DFT results

- Li2MnTe2 [P-3m1], H interstitial defect (H_i): r2SCAN binding energy of one added H atom -0.96 eV, volume that one added H atom takes up 102.7 Å³, change of the cell's net moment with one H atom added 1 μB
- cadmium phosphite (CdHPO3) [R-3]: r2SCAN shear modulus 24 GPa, Young's modulus 65 GPa
- Ca5Al2Si2N8 [Pbcn]: r2SCAN density 3.21 g/cm³, energy above competing phases -12 meV/atom, cohesive energy 5.26 eV/atom
- Cu16Zn8InSn7Te7Se24Cl [Cm]: HSEsol net moment 0.0 μB/atom